Calculated properties

Task: estimate the transition-state theory on rev-vdW-DF2//r2SCAN+rVV10 (no better than guessing on published processes) result for the initial uptake of WCl5 after the inhibitor aniline (100 Pa; a full layer wherever it stays) on clean W(110) vs. amorphous SiO2 with 4.1 OH/nm² (precursor gas at 10 Pa) (remark: this method missed its lab check on sticking probabilities; first steps on ideal surfaces, not a film's selectivity; one patch of a glass that a learned potential made; the slab has a lower form; this approach missed its lab check on selectivity; uptake on W(110) may be too high).
Answer: log10 of the uptake rate on W(110) over that on SiO2 (250 °C) 1.3, log10 of the uptake rate on W(110) over that on SiO2 (400 °C) 2.0 and log10 of the uptake rate on W(110) over that on SiO2 (550 °C) 2.3

Task: estimate the ωB97X-D3(BJ) result for gaseous MoF3Cl3⁺ (doublet, cation of: trichlorotrifluoromolybdenum).
Answer: lowest Hirshfeld spin population on one F atom -0.01, highest Hirshfeld spin population on one F atom 0.00, lowest Hirshfeld spin population on one Cl atom 0.00 and highest Hirshfeld spin population on one Cl atom 0.59

Q: What does optB88-vdW//rev-vdW-DF2 give for EtCpH on Ir(211) (EtCpH: 1-ethylcyclopentadiene) (remark: the same calculation in rev-vdW-DF2 missed its lab check on binding energies)?
A: The harmonic free energy of adsorption at 10 Pa (200 °C) is -1.93 eV, the harmonic free energy of adsorption at 10 Pa (300 °C) is -1.63 eV and the harmonic free energy of adsorption at 10 Pa (400 °C) is -1.33 eV.

Q: What does transition-state theory on rev-vdW-DF2//r2SCAN+rVV10 give for the reaction BuPO3H2 → O2P(OH)Bu* + H* (by O-H scission, with the H going to the surface's N; BuPO3H2 = butylphosphonic acid) on bare cubic TaN(100), distorted (cell footprint 1.54 nm², gas pressure set to 10 Pa) (remark: this method missed its lab check on sticking probabilities; a structure isn't fully relaxed; an upper limit; its electronic state is in doubt; no saddle was found; the ideal slab's distortion is peculiar to this cell)?
A: The log10 of the reaction probability per collision (250 °C) is 0.0.

Task: estimate the RPBE//rev-vdW-DF2 result for the AlH(CH3)2Cl* + ScCl2* → Al(CH3)2Cl* + ScHCl2* step on the (111) surface of Al3Sc with mixed Al/Sc termination (remark: this method puts whole depositions too far uphill).
Answer: reaction energy (each species adsorbed separately) -0.10 eV

Q: What does LAK on r2SCAN geometries give for an In atom (neighbours O at 2.09, 2.14, 2.20, 2.24, 2.27 and 2.58 Å; nearest metal Ga at 3.14 Å; 4.97 Å from the defect) at an O vacancy holding one H (charge 0; as H on metal; the missing O was bonded to 1 In, 1 Ga and 1 Zn; nearest metals Ga at 2.0 Å, In at 2.0 Å, Zn at 2.1 Å, Zn at 2.8 Å and Ga at 3.0 Å) in amorphous InGaZnO4 generated with a cooling rate of 3 K/ps (remark: a learned potential made the glass; it may ionize in a larger cell; this form is never the stable one in HSE06)?
A: The net s spin on the atom (in its PAW sphere) is 0.004 electrons, the net p spin on the atom (in its PAW sphere) is 0.000 electrons and the net d spin on the atom (in its PAW sphere) is 0.000 electrons.

Q: What does r2SCAN on r2SCAN+rVV10 geometries give for a free-standing (100) slab of tetragonal (P42/nmc) ZrO2 with 8 cation layers (indexed with a = 3.6 Å, b = 3.6 Å, c = 5.2 Å, (2×1) surface cell, unpassivated) (remark: not checked against measurements; the film left that phase as it relaxed, and what it became depends on the search)?
A: The excess energy per surface area (mean of both faces, relative to the crystal) is 1.311 J/m², the energy relative to the bulk monoclinic (P21/c) phase is 462.4 meV per cation and the magnitude of the difference between its faces' vacuum levels is 0.00 eV.

Task: estimate the HSE06 result for P at the S site of monolayer PdS2 in the pentagonal phase (free-standing) (remark: a hybrid suits the metal reservoir poorly; a lower bound, as the guest's own compounds aren't counted; not checked against measurements).
Answer: formation energy when neutral (S-rich, with P from black P) 0.57 eV and formation energy when neutral (Pd-rich, with P from black P) -0.07 eV

Task: estimate the r2SCAN+rVV10 result for W(CO)6 on the wurtzite ZnO(10-10) facet, hydroxylated with 3.0 terminal and 3.0 bridging OH per nm² and carrying 3.0 H2O per nm² (molecular adsorbate, areal density 0.75 nm⁻²).
Answer: shortest nonbonded distance from adsorbate O to surface Zn 3.25 Å

Task: estimate the HSE06 result for interstitial Ag in hexagonal La2O3 (P-3m1) (in the lowest form on its migration path) (remark: not checked against measurements).
Answer: lowest principal value of the elastic dipole (positive if it expands the crystal) (charge +1, Fermi level at the valence band top) 8.9 eV, middle principal value of the elastic dipole (positive if it expands the crystal) (charge +1, Fermi level at the valence band top) 8.9 eV and highest principal value of the elastic dipole (positive if it expands the crystal) (charge +1, Fermi level at the valence band top) 9.5 eV

Q: What does HSE06 (partly with r2SCAN force constants) + T-matrix and Boltzmann transport give for a P atom occupying an O lattice site in wurtzite beryllium monoxide (defect charge -1, concentration 1e20 cm⁻³, carrier-phonon scattering not included) (remark: the same calculation in r2SCAN missed its lab check on dopants that give free carriers; the defect's scattering is probably a little low; the change in the bonds probably reaches beyond the atoms calculated)?
A: The lattice thermal conductivity at 300 K (perpendicular to c) is 181 W/(m K) and the lattice thermal conductivity at 300 K (along c) is 191 W/(m K).

Q: What does r2SCAN+rVV10 give for the reaction O-H* + AlMe3 → O-AlMe2* + CH4 (first ligand exchange) on hydroxylated α-Al2O3(0001), with 15.3 bridging OH per nm² (1.37 nm² cell)?
A: The H-C distance at the transition state (a bond that the reaction forms) is 1.50 Å, the Al-O distance at the transition state (a bond that the reaction forms) is 1.98 Å, the O-H distance at the transition state (a bond that the reaction breaks) is 1.15 Å, the Al-C distance at the transition state (a bond that the reaction breaks) is 2.17 Å and the lower bound on the transition state's imaginary frequency is 926 cm-1.

Task: estimate the rev-vdW-DF2 in Quantum ESPRESSO on VASP's geometries result for a bilayer of WSSe (Se-W-S from the bottom) on WSe2 in AbA BaB stacking (sites lettered from the bottom, anions in capitals, strained to a common lattice) (remark: not checked against measurements; a Janus layer's step is sensitive to this code's pseudopotentials).
Answer: electrostatic potential step (vacuum above minus below) -640.4 mV

Task: estimate the PBE0-D3(BJ)//ωB97X-D3(BJ) result for the gas-phase ion-pair dissociation e⁻ + SiHBr2 → SiHBr⁺ + Br⁻ + e⁻ (remark: not checked against measurements).
Answer: thermochemical threshold energy at 0 K 8.45 eV

Q: What does RPBE//r2SCAN+rVV10 give for the etch step Cl2(g) → 2 Cl (each on 1 Ni) (Cl2 breaking its Cl-Cl bond) on pristine NiO(100) surface (cell area 1.38 nm²) (remark: not checked against measurements; no Hubbard U)?
A: The reaction energy (from the separated reactants to the product) is -1.48 eV.

Task: estimate the RPBE ΔSCF on r2SCAN+rVV10 geometries result for a Cl atom (in BCl2; bonded to B, and to Mo of the surface) of reacted BCl3 (split into BCl2 (on Mo and O) and Cl (on Mo)) on Mo(110)-(2×1)-O (θ = 1/2, 3-fold hollow sites) (θ = 0.89 nm⁻²) (remark: not checked against measurements; other products may be lower).
Answer: core-level Cl 2p3/2 binding-energy shift (relative to Cl bonded to B in gaseous BCl3, after adding the adsorbate-free surface's work function) -1.68 eV

Task: estimate the DLPNO-CCSD(T)/CBS//B3LYP-D4 plus ωB97M-V/SMD solvation with no outer waters result for the aqueous half-reaction [Ge(OH)4] + 2 H⁺ + 2 e⁻ ⇌ [Ge(OH)2(H2O)] + H2O (remark: the same calculation in ωB97M-V/SMD missed its lab check; the method's mean absolute error on like measurements is 0.29 V).
Answer: standard reduction potential vs SHE -0.27 V

Q: What does r2SCAN+rVV10 + harmonic transition-state theory on rescaled r2SCAN geometries and vibrations give for N_{i} diffusion in Al (aluminium) (Fm-3m, No. 225) (remark: the same calculation in r2SCAN missed its lab check on diffusivities)?
A: The log10 of the diffusivity in m²/s (100 °C) is -20.0, the log10 of the diffusivity in m²/s (400 °C) is -13.7, the log10 of the diffusivity in m²/s (800 °C) is -10.8, the activation energy of diffusion (Arrhenius slope at 400 °C) is 1.05 eV and the log10 of the diffusion prefactor D0 in m²/s (400 °C) is -5.8.

Q: What does scalar-relativistic CCSD(T) give for a free pair of neutral cobalt and thallium atoms (lowest electronic state found, head-on collision, vs. center-of-mass energy) (remark: not checked against measurements; lacks spin-orbit coupling, which matters here)?
A: The distance of closest approach (at 1 eV) is 2.018 Å, the distance of closest approach (at 3 eV) is 1.883 Å, the distance of closest approach (at 10 eV) is 1.668 Å and the distance of closest approach (at 100 eV) is 1.143 Å.

Q: What does B2GP-PLYP-D3(BJ)//ωB97X-D3(BJ) give for the electron-induced loss of a singly charged hydrogen cation from gas-phase RhH(PF3)2 leaving neutral Rh(PF3)2 and 2 free electrons (remark: not checked against measurements)?
A: The thermochemical threshold energy at 0 K is 16.30 eV.

Q: What does r2SCAN+rVV10 give for HfO2 with the monoclinic P21/c structure, Be acceptors on 9.38% of the cation sublattice, O-site vacancies (4.69%) providing charge compensation (σ = 0, single SQS configuration, Hf29Be3O61) (remark: not checked against measurements)?
A: The shortest edge of the pseudocubic cell is 5.099 Å, the middle edge of the pseudocubic cell is 5.144 Å and the longest edge of the pseudocubic cell is 5.277 Å.

Task: estimate the optB86b-vdW on r2SCAN geometries result for vacancy-assisted Ru migration in MoN (molybdenum mononitride) (Pnma, No. 62) (on the Mo site, paired with a V_Mo, axes b < c < a) (remark: not checked against measurements; the perfect host can distort, which makes this less sure).
Answer: solute-vacancy binding energy (positive if they attract) 0.25 eV

Q: What does RPBE on r2SCAN geometries give for Pt migration by the interstitial mechanism in TaC (Fm-3m) (remark: not checked against measurements)?
A: The migration barrier (in all three dimensions) is 2.74 eV, the solution energy at the highest saddle (against bulk Pt) is 11.17 eV, the energy of the true interstitial above the lowest form, where it takes a host atom's site is 0.89 eV and the migration barrier as a true interstitial, never resting on a host atom's site is 1.86 eV.

Task: estimate the DD-RSH-CAM result for a Hf atom occupying an In lattice site in c-diindium trioxide (Wyckoff position 24d, coordinated by 6 O at an average distance of 2.19 Å).
Answer: distance from the Hf atom to its nearest neighbour, O (charge +1) 2.07 Å and displacement of the Hf atom from the lattice site (charge +1) 0.00 Å